First-principles data

detailed balance with unit sticking on RPBE//rev-vdW-DF2 gives SiH2Cl2 adsorbed on Si/Ti-terminated C54-TiSi2(131) (axes a < b < c) (remark: the same calculation in rev-vdW-DF2 missed its lab check on binding energies; some starts fell apart, so it may be short-lived) a log10 k_des (s⁻¹) at 200 °C of 9.7, a log10 k_des (s⁻¹) at 300 °C of 10.9 and a log10 k_des (s⁻¹) at 400 °C of 11.6.
detailed balance with unit sticking on RPBE//rev-vdW-DF2 predicts that CH3I on Ru(0001) (remark: the same calculation in rev-vdW-DF2 missed its lab check on binding energies) has a log10 k_des (s⁻¹) at 200 °C of 10.8, a log10 k_des (s⁻¹) at 300 °C of 11.5 and a log10 k_des (s⁻¹) at 400 °C of 12.0.
detailed balance with unit sticking on r2SCAN+rVV10//rev-vdW-DF2 gives cyclo[CH2CH2CH2CH2CH2CH2CHCH] adsorbed on Si-terminated PtSi(011) (axes b < a < c) (remark: the same calculation in rev-vdW-DF2 missed its lab check on binding energies) a log10 k_des (s⁻¹) at 200 °C of -4.4, a log10 k_des (s⁻¹) at 300 °C of -0.4 and a log10 k_des (s⁻¹) at 400 °C of 2.3.
detailed balance with unit sticking on optB88-vdW//rev-vdW-DF2 gives surface-bound H2 on (210)-oriented TiSi (silicon termination, axial lengths b < c < a) (remark: the same calculation in rev-vdW-DF2 missed its lab check on binding energies) a log10 k_des (s⁻¹) at 200 °C of 11.6, a log10 k_des (s⁻¹) at 300 °C of 12.1 and a log10 k_des (s⁻¹) at 400 °C of 12.4.
detailed balance with unit sticking on rev-vdW-DF2 predicts that HCl* on Al/Sc-terminated Al3Sc(111) (remark: this method missed its lab check on binding energies; some starts fell apart, so it may be short-lived) has a log10 k_des (s⁻¹) at 200 °C of 10.0, a log10 k_des (s⁻¹) at 300 °C of 10.6 and a log10 k_des (s⁻¹) at 400 °C of 10.9.
detailed balance with unit sticking on optB88-vdW//rev-vdW-DF2 predicts that SiI3N(C(CH3)(NCH(CH3)2))(CH(CH3)2) adsorbed on Ni-terminated δ-Ni2Si(100) (axes b < a < c) (remark: the same calculation in rev-vdW-DF2 missed its lab check on binding energies; a lower, chelated state may have been missed) has a log10 k_des (s⁻¹) at 200 °C of -1.7, a log10 k_des (s⁻¹) at 300 °C of 2.1 and a log10 k_des (s⁻¹) at 400 °C of 4.7.
detailed balance with unit sticking on r2SCAN+rVV10//rev-vdW-DF2 predicts that CO adsorbed on Al-terminated Al3Ta(110) (remark: the same calculation in rev-vdW-DF2 missed its lab check on binding energies) has a log10 k_des (s⁻¹) at 200 °C of 6.5, a log10 k_des (s⁻¹) at 300 °C of 8.1 and a log10 k_des (s⁻¹) at 400 °C of 9.2.
detailed balance with unit sticking on optB88-vdW//rev-vdW-DF2 gives Zr(N(CH3)2)4 adsorbed on Si-terminated ZrSi2(021) (axes c < a < b) (remark: the same calculation in rev-vdW-DF2 missed its lab check on binding energies) a log10 k_des (s⁻¹) at 200 °C of -0.3, a log10 k_des (s⁻¹) at 300 °C of 3.8 and a log10 k_des (s⁻¹) at 400 °C of 6.7.
detailed balance with unit sticking on RPBE//rev-vdW-DF2 gives PhEt adsorbed on Mo(110) (PhEt: ethylbenzene) (remark: the same calculation in rev-vdW-DF2 missed its lab check on binding energies) a log10 k_des (s⁻¹) at 200 °C of 9.3, a log10 k_des (s⁻¹) at 300 °C of 10.8 and a log10 k_des (s⁻¹) at 400 °C of 11.8.
detailed balance with unit sticking on r2SCAN+rVV10//rev-vdW-DF2 gives Rh(acac)(cod) adsorbed on Rh(211) (acac: acetylacetonate, cod: 1,5-cyclooctadiene) (remark: the same calculation in rev-vdW-DF2 missed its lab check on binding energies; the slab's lower magnetic state isn't used) a log10 k_des (s⁻¹) at 200 °C of -19.2, a log10 k_des (s⁻¹) at 300 °C of -12.4 and a log10 k_des (s⁻¹) at 400 °C of -7.6.
detailed balance with unit sticking on r2SCAN+rVV10//rev-vdW-DF2 gives SiCl3OC(CH3)(CHC(CH3)(O)) adsorbed on Si-terminated MnP-type RhSi(011) (axes b < a < c) (remark: the same calculation in rev-vdW-DF2 missed its lab check on binding energies; a lower, chelated state may have been missed) a log10 k_des (s⁻¹) at 200 °C of -5.8, a log10 k_des (s⁻¹) at 300 °C of -1.4 and a log10 k_des (s⁻¹) at 400 °C of 1.6.
detailed balance with unit sticking on optB88-vdW//rev-vdW-DF2 predicts that Ni(iPr-amd)2 adsorbed on Ni/Si-terminated NiSi(111) (iPr-amd: N,N'-diisopropylacetamidinate) (remark: the same calculation in rev-vdW-DF2 missed its lab check on binding energies) has a log10 k_des (s⁻¹) at 200 °C of -18.2, a log10 k_des (s⁻¹) at 300 °C of -11.2 and a log10 k_des (s⁻¹) at 400 °C of -6.4.